Calculated properties

Calculations on the reaction O-H* + O-Fe(C5H5)* → (O)2Fe* + CpH (later ligand exchange; following O-H* + FeCp2 → O-Fe(C5H5)* + CpH; the grafted Fe is bonded to one O and one OH of the surface) on a-SiO2 with 4.1 OH/nm² (A = 1.45 nm² per surface cell) with ωB97M-V//r2SCAN+rVV10 (remark: r2SCAN+rVV10 missed its lab check on barriers; a spin crossing wasn't calculated; a structure isn't fully relaxed; its electronic state is in doubt; may be largely strain; one patch of a glass that a learned potential made; the path was followed in a higher electronic state) yield a forward activation energy of 1.99 eV and an overall reaction barrier, maximum energy rise from any state to a subsequent state, including product desorption of 1.99 eV.

With RPBE//r2SCAN+rVV10, we obtain for the reaction O-H* + SnBr4 → O-SnBr3* + HBr (first ligand exchange) on a-InGaZnO4 (6.9 OH/nm²) (in-plane supercell area of 1.16 nm²) (remark: r2SCAN+rVV10 missed its lab check on barriers; a higher saddle may lie on the way; a lower path may exist; no saddle was found; one patch of a glass that a learned potential made; other bonds change too) a transition-state energy above the adsorbed reactants of 0.63 eV and an effective barrier with desorption included (largest climb from any state to a later one along the reaction path) of 0.75 eV.

With rev-vdW-DF2 on r2SCAN+rVV10 geometries, we obtain for the reaction Si-Si + NH3 → Si-NH2 + H-Si of one molecule with one Si-Si bond in silicon-rich a-SiN:H ([H] = 13 at.%, cell composition Si52N56H16) (bond with the minimum transition-state energy among those sampled) (remark: barely checked against measurements; the glass is a bond-switching model; probably about 0.2 eV too low, to judge by coupled cluster on molecules; a higher saddle may lie on the way) a reaction barrier measured from the molecule's most stable state beside the bond of 1.20 eV.

Calculations on the etch step (*Si)2(*SiCl)SiCl + HCl(g) → (*Si)2SiCl2 + *SiHCl (HCl breaking the Si-Si dimer bond; doped with As; As in place of a subsurface Si, two bonds from the site) on chlorine-passivated Si(100)-2×1 surface with one chlorine atom on each dimer atom (simulation cell of 1.18 nm²) with RPBE//r2SCAN+rVV10 (remark: r2SCAN+rVV10 missed its lab check on barriers; a lower path may exist; a state is metallic, and so sensitive to the k-mesh; for very heavy doping, and the dopant's effect is uncertain by about 0.1 eV) yield an intrinsic activation barrier (referenced to the adsorbed reactants) of 2.27 eV, a ΔE_TS vs. isolated reactants of 2.32 eV, an energy barrier for the reverse reaction of 1.41 eV and an overall E_a (max. rise from any state to a later state) of 2.32 eV.

With HSE06-D3(BJ)//r2SCAN+rVV10, we obtain for the etch step (*N)2(*NH)SiF + HF(g) + H2O(g) → (*N)2SiF2···*NH2 + H2O(g) (HF adding across the Si-N back bond (to *NH), with H2O as the proton's relay) on β-Si3N4(0001) with 6.0 NH2 and 6.0 NH per nm² (1.50 nm² cell) (remark: r2SCAN+rVV10 missed its lab check on barriers; a lower path may exist) a ΔE‡ relative to the adsorbed state of 1.57 eV, a ΔE_TS (relative to the separated reactants) of 0.26 eV, an energy barrier of the back reaction from an intermediate of 0.94 eV and an overall activation energy with desorption included, taken as the largest climb from any state to a later one of 1.57 eV.

With HSE06-D3(BJ)//r2SCAN+rVV10, we obtain for the ligand transfer F* + SiCl(CH3)3 → Cl* + SiF(CH3)3, which hands Cl to a top Zn atom (originally bonded to 5 F) on ZnF2(110) (surface area of 1.65 nm² per cell) (remark: r2SCAN+rVV10 missed its lab check on barriers) a ΔE‡ relative to the adsorbed state of 0.92 eV, a ΔE_TS (relative to the separated reactants) of -0.11 eV and an E_a,rev (from the adsorbed products) of 1.03 eV.

With HSE06-D3(BJ)//r2SCAN+rVV10, we obtain for the reaction O-H* + ZnEt2 → O-ZnEt* + C2H6 (first ligand exchange) on AlN(10-10), with one OH on each top Al and one H on each top N (0.93 nm² cell) (remark: r2SCAN+rVV10 missed its lab check on barriers) a transition-state energy above the adsorbed reactants of 0.75 eV, a ΔE_TS (vs. separated reactants) of -0.22 eV, an E_a,rev (from adsorbed products) of 1.55 eV and an effective barrier with desorption included (largest climb from any state to a later one along the reaction path) of 0.75 eV.

With rev-vdW-DF2//r2SCAN+rVV10, we obtain for the reaction Ga(CH3)3(g) → Ga(CH3)2* + CH3* (dissociative adsorption) at two atoms of one trimer (bare As and bare As) on clean InAs (111)B substrate with the (2×2) surface structure (A = 1.92 nm² per surface cell) (remark: r2SCAN+rVV10 missed its lab check on barriers) a transition-state energy relative to the adsorbed state of 1.45 eV, an energy of the transition state above the separated reactants of 0.92 eV and an energetic span of the reaction path (largest rise from any state to a later one) of 1.45 eV.

With rev-vdW-DF2//r2SCAN+rVV10, we obtain for the reaction Br* + H* → HBr(g) (recombinative desorption) at two neighbouring rebonded atoms at a step's foot (Ge-Br and Ge-H) on otherwise H-covered Si(001)-(2×1) with SB steps (rebonded) (A = 4.73 nm² per surface cell) (remark: r2SCAN+rVV10 missed its lab check on barriers; a state with two lone dangling bonds may have a lower, spin-polarized form; no saddle was found) a forward activation energy of 2.40 eV.

Calculations on the etch step *Ti + *OH + HF(g) + NH3(g) → *Ti-F + H2O(g) + NH3(g) (HF turning OH into H2O, with NH3 as the proton's relay, with its F going to Ti) on hydroxylated tetragonal SrTiO3(001) with SrO termination, carrying 3.3 OH in Sr–Sr bridge sites and 3.3 lattice OH per square nanometre (surface area of 1.21 nm² per cell) with r2SCAN+rVV10 (remark: not checked against measurements; a higher saddle may lie on the way; the saddle covers only a later part of the step; the surface is metastable, as it has a lower form) yield a barrier height measured from the initial state of the reaction path of 1.19 eV and a ΔE_TS (relative to the separated reactants) of -1.20 eV.

Calculations on the reaction Ge-Se + H2S → Ge-SH + H-Se of one molecule with one Ge-Se bond in amorphous GeSe2 (mean over 3 typical bonds) with rev-vdW-DF2 on r2SCAN+rVV10 geometries (remark: barely checked against measurements; a learned potential made the glass; probably about 0.2 eV too low, to judge by coupled cluster on molecules) yield a reaction barrier measured from the molecule's most stable state beside the bond of 0.61 eV.

With RPBE//r2SCAN+rVV10, we obtain for the etch step *RuCl + *Cl → RuCl2(g) (the Ru is an adatom, and takes Cl from the terrace) on RuAl(110) with 6.0 Cl per nm² on the terrace (surface area of 1.00 nm² per cell) (remark: not checked against measurements; its electronic state is in doubt; r2SCAN+rVV10's magnetism here may be an artefact) a barrier height of 0.84 eV and an E_a,rev (from the adsorbed products) of 0.62 eV.